## monoclinic arsenic selenide (P21/c, No. 14), cobalt interstitial defect (Co(i))
r2SCAN+rVV10 results
remark: a lower state may be missing
unpaired-electron count n_unp at a net charge of +1: 2
unpaired-electron count n_unp at a net charge of 0: 1
unpaired-electron count n_unp at a net charge of -1: 0.0
unpaired-electron count n_unp at a net charge of -2: 1
local magnetic moment on the Co atom in charge state +1, within its PAW sphere: 1.81 μ_B
local magnetic moment on the Co atom in charge state 0, within its PAW sphere: 1.28 μ_B

## stibnite antimony sulfide (Pnma, No. 62), carbon at the antimony position (CSb), 4c site, 5-fold coordinated by sulfur, average site–S distance 2.70 Å
r2SCAN+rVV10 results
unpaired-electron count n_unp at a net charge of +1: 0.0
unpaired-electron count n_unp at a net charge of 0: 1
unpaired-electron count n_unp at a net charge of -1: 0.0
local magnetic moment on the C atom in charge state 0, within its PAW sphere: 0.29 μ_B